DFT results

- BaNi2V2O8 (R-3), (01-12) surface, ending in O over Ni, from the bulk band edges: r²SCAN+U ionization energy 6.85 eV
- Ca3V2O8 (C2/m), (201) surface, ending in O over 2 O, from the bulk band edges: HSE06 ionization energy 7.97 eV